First-principles data

a-SiO2 with a surface OH coverage of 4.1 per nm², reaction O-[C3H9Si]* + Ta(NMe2)5 → O-Ta(NMe2)4* + [C3H9Si]NMe2 (Ta(NMe2)5 = pentakis(dimethylamido)tantalum) at a full inhibitor layer of (dimethylamino)trimethylsilane (bound by SiMe3(NMe2) + H* → SiC3H9* + C2H7N; 2.8 per nm²), less one molecule per cell,, 1.45 nm² of surface per supercell; rev-vdW-DF2//r²SCAN+rVV10 (remark: not checked against measurements; a higher saddle may lie on the way; one patch of a glass that a learned potential made; the slab has a lower form); saddle-point energy relative to the isolated reactants 2.41 eV; surface reaction barrier starting from the adsorbed state 3.02 eV